Simulation summary

1. unsupported (001) nanosheet comprising 6 cationic layers of orthorhombic Pca21-HfO2, P ∥ c, 1×2 supercell of area 52 Å², 2 OH⁻/H⁺ adsorbate pairs on the +/− polar faces, 2 Sc on Hf sites plus 1 V_O, dopants in the first cation layer at the − face: r2SCAN on r2SCAN+rVV10 geometries (remark: the same calculation in r2SCAN+rVV10 missed its lab check) segregation energy from the film's middle (negative if favorable) -0.320 eV per Sc